First-principles data

monoclinic ZrO2 in P2_1/c, No. 14, substitutional chlorine on the oxygen site next to a missing oxygen atom, charge -1, on the O site with 3 Zr at 2.05 to 2.16 Å, atom: Zr with 5 O at 2.13 to 2.34 Å and 1 Cl at 2.43 Å, 2.1 Å from the defect / r²SCAN ΔSCF (remark: such values missed their lab check, which had only other elements) / initial-state part of the Zr 3d shift (relative to the perfect crystal) -1.53 eV